Simulation summary

With ωB97M-V//r2SCAN+rVV10, we obtain for the reaction In* + 3 F* + 2 iPrOH(g) → In vacancy + InF(OiPr)2(g) + 2 HF(g) at a top In atom (originally bonded to 3 O and 3 F) on fluorinated (111) surface of cubic bixbyite In₂O₃, 3.4 F atoms/nm² (lateral cell area of 1.78 nm²) (remark: r2SCAN+rVV10 missed its lab check on which materials etch) an overall ΔE per removed atom of 7.14 eV.
Calculations on the Al-Be pair (Al_Ga–Beᵢ) in α-gallium(III) nitride (charge +2, Cs symmetry, local vibrational mode: the 7th highest of 10 found about its light atoms, in a phonon gap) with r2SCAN meta-GGA (remark: its lab check passed, but had no case like this; further local modes may be missing) yield an ω_harm of 450 cm-1.
Calculations on reacted SiH2I2 (split into SiH2 (on O) and 2 × I (on Ga)) on pristine β-Ga₂O₃(010) (adsorbed at a surface density of 0.73 × 10¹⁴ per cm²) with r2SCAN on r2SCAN+rVV10 geometries (remark: the surface is metastable, as it has a lower form; other products may be lower) yield a change in vacuum level on adsorption (after minus before) of -0.13 eV.
Calculations on aqueous [Sc(C5H7O2)(OH)(H2O)3]⁺ (octahedral, singlet, ligand bound by 2 carbonyl O; ligand, in any protonation state: acetylacetonate) with ωB97M-V/SMD//B3LYP-D4 with no outer waters yield a highest occupied MO energy of -9.066 eV, a LUMO energy (may be a diffuse state) of 0.397 eV, an implicit solvation energy of -340.5 kJ mol⁻¹ and a μ (center-of-mass origin) of 14.50 D.
Calculations on the gas-phase ligand exchange PtH(CH3)2Cp + AlH3 → PtH2(CH3)Cp + AlH2(CH3) with ωB97M-V//ωB97X-D3(BJ) (remark: not checked against measurements) yield a TS enthalpy at 298 K relative to separated reactants (singlet pathway, step 2 of 2) of -13.7 kJ mol⁻¹.
Calculations on Mg+Zr co-substituted AlN in the zinc blende structure (cation site fractions: Mg 25%, Zr 25%) (unstressed, disorder represented by a single Al₂₄Mg₁₂Zr₁₂N₄₈ quasirandom cell) with r2SCAN meta-GGA (remark: not checked against measurements) yield an energy referenced to the wurtzite polymorph of 34.1 meV per formula unit.
Calculations on the reaction Ir(hfac)(CO)2(g) + 15/2 H2O2(g) → Ir(s) + 7 CO2(g) + 5 H2O(g) + 6 HF(g) (hfac: hexafluoroacetylacetonate) with RPBE//rev-vdW-DF2 (remark: this method missed its lab check, putting depositions too far uphill) yield an electronic contribution to the reaction energy of -27.64 eV, a reaction Gibbs energy at 200 °C with all gaseous species at partial pressures of 1 bar of -34.22 eV, a reaction Gibbs energy at 300 °C with all gaseous species at partial pressures of 1 bar of -35.50 eV and a reaction Gibbs energy at 400 °C with all gaseous species at partial pressures of 1 bar of -36.78 eV.
With HSE06 hybrid DFT, we obtain for a polar-face SiO₂/4H-SiC structure with one Si atom near the interface replaced by P (interface 1 (SiO₂ on the silicon face, (0001), of 4H-SiC), 3.2 Å into the 4H-SiC) (remark: one site in one model; shallow levels aren't counted) a most stable charge state from the VBM to the CBM of 4H-SiC of 1 e.
With r2SCAN meta-GGA, we obtain for a Si atom occupying an Al lattice site (Si_Al) in theta-aluminum oxide (4-fold O-coordinated Al site, mean distance 1.77 Å, total magnetic moment 0 μB for q = +1 and 1 μB for q = 0) (remark: one charge is never the lowest (negative U); such values missed their lab check) an E(q = +1, Req of q = 0) − E(q = +1, Req of q = +1) of 2.62 eV, a mean number of phonons emitted (Huang–Rhys factor) on relaxing in charge state +1 from the charge 0 geometry of 42, an effective mode energy in charge state +1, one-dimensional +1/0 configuration coordinate of 58 meV, an effective mode energy in charge state 0, one-dimensional +1/0 configuration coordinate of 62 meV and an emission linewidth at 0 K for hole capture by the 0 charge state of 0.96 eV.
Calculations on the band of the Si-O stretch of OH bonded to Si (mixed with the motion of the slab's own bonds; 2 modes per cell) at the reacting site after the step O-H* + SiH2I2 → O-SiH2I* + HI on α-cristobalite SiO2(101) with 4.9 single silanols per nm² (1.6 nm² cell) with r2SCAN+rVV10 (remark: such values missed their lab check in r2SCAN+rVV10; the product may have lower forms) yield a harmonic wavenumber of the lowest mode in the band of 942 cm-1, a harmonic wavenumber of the highest mode in the band of 962 cm-1, a harmonic vibrational wavenumber for light polarised along the surface normal of 947 cm-1 and a harmonic wavenumber for an electric field parallel to the surface of 952 cm-1.
With ωB97X-D3(BJ), we obtain for the protonolysis reaction ScCl₃ + CH₃C(O)OH → Sc(CH₃C(O)O)Cl₂ + HCl in the gas phase a new Sc–O bond length in the first product of 2.07 angstrom, a Mayer bond index for the Sc-O bond formed in the first product of 1.13, a Hirshfeld atomic charge of scandium in product 1 of 0.65 e, a distance between the newly bonded H and Cl atoms in the second product of 1.28 angstrom and a Mayer's bond order for the new hydrogen-chlorine bond in the second-listed product of 0.99.
With r2SCAN meta-GGA, we obtain for an ordered alloy with Ge on 1 of 16 Mo sites in Mo in Im-3m (neutral Mo15Ge cell of symmetry Pm-3m, in tension along [100], other stresses relaxed) a ΔV/V0 at 1% tensile strain of 0.4 %, a ΔV/V0 at 2.5% tensile strain of 1.1 %, a ΔV/V0 at 5% tensile strain of 2.1 %, a ΔV/V0 at 7.5% tensile strain of 3.1 %, a ΔV/V0 at 10% tensile strain of 3.9 % and a ΔV/V0 at 12.5% tensile strain of 4.4 %.